Computed values

crystal, symmetry, case, functional, result
FrKNaBi, P-3m1, -, DFT-r2SCAN, elastic constant C33 11.17 GPa; elastic constant C44 7.24 GPa; Poisson's ratio (Hill average) 0.230; longitudinal speed of sound in a polycrystal 2.098 km/s; transverse speed of sound in a polycrystal 1.242 km/s; elastic Debye temperature 114.7 K
Au3Mg4, I4/mmm, -, DFT-PBEsol, elastic constant C33 118.2 GPa; elastic constant C44 36.02 GPa; Poisson's ratio (Hill average) 0.365
Li2CaMgF6, R3, -, DFT-PBEsol, elastic constant C33 80.99 GPa; elastic constant C44 35.82 GPa; Poisson's ratio (Hill average) 0.254; longitudinal speed of sound in a polycrystal 5.896 km/s; transverse speed of sound in a polycrystal 3.384 km/s; elastic Debye temperature 502.0 K
KNi2S2, I4/mmm, -, DFT-PBEsol, elastic constant C33 60.31 GPa; elastic constant C44 24.62 GPa; Poisson's ratio (Hill average) 0.276; longitudinal speed of sound in a polycrystal 4.520 km/s; transverse speed of sound in a polycrystal 2.515 km/s; elastic Debye temperature 323.3 K
Sc3As2Se, "P-3m1, #164", constrained to the Sc3As2S lattice, DFT-r2SCAN, elastic constant C33 170.9 GPa; elastic constant C44 85.66 GPa; Poisson's ratio (Hill average) 0.239; longitudinal speed of sound in a polycrystal 6.196 km/s; transverse speed of sound in a polycrystal 3.630 km/s; elastic Debye temperature 443.8 K
HfAuGa, "P-62m, #189", constrained to the HfRhGa lattice, DFT-PBEsol, elastic constant C33 206.0 GPa; elastic constant C44 90.44 GPa; Poisson's ratio (Hill average) 0.380; longitudinal speed of sound in a polycrystal 4.328 km/s; transverse speed of sound in a polycrystal 1.906 km/s; elastic Debye temperature 252.9 K
Sc6MoO12, "R-3, #148", -, PBEsol0, elastic constant C33 345.2 GPa; elastic constant C44 103.2 GPa; Poisson's ratio (Hill average) 0.307; longitudinal speed of sound in a polycrystal 8.240 km/s; transverse speed of sound in a polycrystal 4.346 km/s; elastic Debye temperature 650.9 K
NaCd2AlTe4, "I-42m, #121", -, DFT-r2SCAN, elastic constant C33 37.00 GPa; elastic constant C44 16.23 GPa; Poisson's ratio (Hill average) 0.356; longitudinal speed of sound in a polycrystal 3.222 km/s; transverse speed of sound in a polycrystal 1.522 km/s; elastic Debye temperature 156.5 K